DFT results

Crystal, Space group, System, Functional, Result, measured
Ag2CuAsS4, I-42m, -, HSE06, theoretical least direct gap 1.02 eV, -
ZnGaAlAs2Se, No. 31, -, HSE06, magnetic moment 0.00 μB/atom, -
MgBeS2, No. 33, -, r2SCANh, magnetic moment 0.00 μB/atom, -
Ti5O8, No. 1, -, r2SCAN+U, shear modulus 49 GPa; Young's modulus 130 GPa, -
HfWO4, No. 113, -, r2SCAN, shear modulus 116 GPa; Young's modulus 302 GPa, -
KNa2AcBi2Se6, No. 12, -, HSE06, theoretical least direct gap 2.84 eV, -
Fe8Ti3O18, No. 12, -, r2SCAN+U, gain of a spin spiral over the lowest collinear order 6.5 meV per magnetic atom; twist of the spin spiral 281 ° per nm; period of the spin spiral 13 Å; angle from collinear of the spiral's nearest spins that turn 85 °, -
NbRh4Si2, No. 136, -, r2SCAN, magnetic moment 0.00 μB/atom, -
Nb3Ge, P42/n, no spin, r2SCAN, density 8.34 g/cm³; cohesive energy 6.17 eV/atom; states at Fermi level 0.602 per eV per atom, "Nb3Ge (β-W type, Pm-3n): density 8.47 g/cm³ (X-ray density)"
In2MoO6, P2/c, -, r2SCAN, density 6.42 g/cm³; energy above competing phases 54 meV/atom; cohesive energy 4.97 eV/atom, -
Zr2Nb2Mn6ZnGa, P-3m1, "double counting: fixed, bands: r2scan, kelvin: 600", "r2SCAN+DMFT at 600 K with a fixed double counting, paramagnetic", paramagnet's gap by DMFT 0.0 eV; paramagnet's largest lasting local moment along one axis by DMFT 1.00 μB; largest instantaneous local moment along one axis by DMFT 2.31 μB, -
Bi2RuO5, No. 1, -, r2SCAN+rVV10, magnetisation 0.00 T, -